zinc-blende AsGa [F4̄3m, No. 216], S_As-Ga_As complex, charge +1, spin 1, about Cs symmetry, nucleus: As with 4 Ga at 2.45 to 2.49 Å, 3.94 Å from the atom with the most spin, mean of 2 alike by HSE (remark: the ground state is unsure) -> eQV_zz/h at the ⁷⁵As nucleus -25.8 MHz, nuclear quadrupole coupling asymmetry η 0.51, spin density integrated over the atom's Voronoi cell 0.068 electrons, site-projected net spin of s character (PAW sphere) 0.002 electrons, integrated p spin density inside the atomic PAW sphere 0.037 electrons, d-orbital spin population in the atom's PAW sphere 0.001 electrons